{"formula": "Pd2Sb3Se", "sg": "P-3m1", "case": "(0001) facet, slab: large", "xc": "RPBE", "adsorption energy of O by RPBE [eV]": 1.13}